Crystal, Space group, Method, Remark, "Energy of mixing ΔE_mix (reference states: ScGaO₃ and ScAlO₃, both in space group R32) [meV atom⁻¹]"
Sc2AlGaO6, R3, DFT-PBE, doubtful: it includes the strain energy of another functional's geometry, -2.345
Sc₄AlGa₃O₁₂, "R3, rhombohedral", DFT-PBEsol, doubtful: the cell and its end members may not have kept one structure, 0.033